| formula | case | functional | remark | result |
|---|---|---|---|---|
| gaseous SnMe3(NiPr2) | name: (diisopropylamido)trimethyltin | ωB97M-V//ωB97X-D3(BJ) | not checked against measurements; the ion is at best metastable | adiabatic electron affinity EA_ad -0.56 eV; anion VDE 0.99 eV |
| amorphous GaF3 | ligand transfer F* + TiCl4 → Cl* + TiFCl3, which hands Cl to a top Ga atom (originally bonded to 5 F), 1.39 nm² cell | rev-vdW-DF2//r²SCAN+rVV10 | not checked against measurements; one site of one small amorphous model | overall reaction energy, separated reactants to separated products -0.59 eV; energy of reaction from the isolated reactants to the adsorbed products, without desorption -0.94 eV; energy to desorb the gaseous product 0.35 eV |
| bare Co(0001) | C atom (in CF; bonded to F, and to 3 Co of the surface) of reacted CF2 (split into CF (on Co) and F (on Co)), coverage 1.19 per nm² | r²SCAN+rVV10 | other products may be lower | interatomic distance between bonded C and F atoms 1.32 angstrom; distance from C to the nearest surface Co atom 1.86 angstrom; d_max(C–Co) to the surface 1.88 angstrom; perpendicular height above the outermost heavy atom of the adsorbate-free substrate 1.3 angstrom |
| H-terminated Si0.5Ge0.5(100)-(2×1) (one H per dimer atom) | Si atom (in Cl5Si2; bonded to 3 Cl and Si) of the adsorbed product of the step Si-H* + Si2Cl6 → Si-Si(SiCl3)Cl2* + HCl (SiCl3 = trichlorosilyl), adsorbed at an areal density of 0.82/nm² | PBEsol ΔSCF on r²SCAN+rVV10 geometries | its lab check passed, but had no case like this; one random arrangement of the alloy; the product may have lower forms | E_B(Si 2p3/2) (adsorbate-free surface E_vac = 0, calibrated to one experimental line) 107.24 eV; Si 2p3/2 BE shift from the substrate signal 3.16 eV |
| the reaction Cu(P(CH3)3)(acac)* → Cu(CH3C(O)CHC(CH2)O)(P(CH3)3)* + H* on Al/Cu-terminated θ-CuAl2(101) | acac: acetylacetonate | optB88-vdW//rev-vdW-DF2 | this method puts whole depositions too far uphill | energy of reaction with all species adsorbed separately -0.14 eV |
| amorphous ternary oxide containing indium and gallium in a mole ratio of 1 to 5 | Ga atom (bonded to 5 O; 3.86 Å from the defect) at an O vacancy holding one H (charge +1; as H on metal; the missing O was bonded to 1 In and 2 Ga; nearest metals Ga at 1.7 Å, In at 2.2 Å, Ga at 2.8 Å, Ga at 3.0 Å and Ga at 3.3 Å) | DFT-r2SCAN | not checked against measurements; a learned potential made the glass; includes a lasting rearrangement of the glass; without the cell's charged background, about 0.2 eV higher per unit of positive charge; with the core hole its sign may differ | initial-state Ga 1s core-level shift (CLS) from the mean Ga binding energy in the defect-free film 0.29 eV; Ga 1s binding energy shift in the initial-state approximation, relative to the same atom without the defect 0.05 eV |
| amorphous In-Zn oxide (In:Zn = 5:1) | In atom (bonded to 6 O; 2.51 Å from the defect) at interstitial H (charge -1; as H on metal; nearest metals In at 1.8 Å, In at 2.3 Å, In at 2.5 Å, In at 3.1 Å and In at 3.1 Å) | DFT-r2SCAN | not checked against measurements; a learned potential made the glass; usually not the lowest form at this charge; includes a lasting rearrangement of the glass; without the cell's charged background, about 0.2 eV higher per unit of positive charge; with the core hole its sign may differ | initial-state In 1s core-level shift (CLS) from the mean In binding energy in the defect-free film -0.10 eV; In 1s binding energy shift in the initial-state approximation, relative to the same atom without the defect -0.28 eV |
| vacancy-compensated Nd-doped Pca2₁ HfO2, Nd on 6.25% of cation sites and vacancies on 1.56% of O sites | (001) film, 0% biaxial strain, Hf30Nd2O63 SQS cell, homogeneous polarization switching via the tetragonal phase | r²SCAN+rVV10 | this method missed its lab check; the tetragonal structure is distorted; real films switch at far lower fields | forward-switching intrinsic E_c, from the steepest gradient of the energy–polarization path 15.5 MV/cm; backward-switching intrinsic E_c, from the steepest gradient of the energy–polarization path 10.9 MV/cm |
| CH3OH(ads) → CH3O(ads) + H(ads) on Ru(10-15) with 1.2 nm⁻² of preadsorbed 2,4-dimethylpentadienyl | 1.69 nm² cell, dmpd: 2,4-dimethylpentadienyl | harmonic transition-state theory on r²SCAN+rVV10//rev-vdW-DF2 | the same calculation in rev-vdW-DF2 missed its lab check on clean surfaces' barriers | 200 °C forward rate constant, log10(k/s⁻¹) 9.9; 300 °C forward rate constant, log10(k/s⁻¹) 10.4; 400 °C forward rate constant, log10(k/s⁻¹) 10.8; log10 k_b (s⁻¹ per site, unit coverages) at 300 °C 2.4 |
| amorphous phase of GeSe | one H2 molecule, lowest-energy interstitial site of one cell, centre 2.78 Å from the nearest pristine host atom, shortest contact with the host H···Se 2.73 Å | r²SCAN+rVV10 | not checked against measurements; a learned potential made the glass | gas insertion energy E_ins (w.r.t. the free gas, negative for binding) 0.02 eV; zero-point vibrational energy (ZPVE) correction to the solution energy 0.09 eV |
| rutile (TiO2) | Ta_Ti center, charge 0, spin 1/2, about C2v symmetry, nucleus: Ti with 6 O at 2.00 to 2.03 Å, with the most spin | r²SCAN on HSE06 geometries | hardly checked against measurements for such a metal; the defect's images may have set the spin's place; much of the isotropic part may be the PAW potential's error; the orbital term is left out, and may be large; in a test radical the isotropic part was over 25% off the all-electron value | ⁴⁷Ti isotropic hyperfine coupling constant 8.39 MHz |
| splitting of adsorbed Ta(CH3O)4(NH) into adsorbed Ta(CH3O)4N and one hydrogen adatom on the nitrogen-terminated (10-11) plane of epsilon-phase TaN | - | optB88-vdW//rev-vdW-DF2 | this method puts whole depositions too far uphill | energy of reaction with all species adsorbed separately -0.88 eV |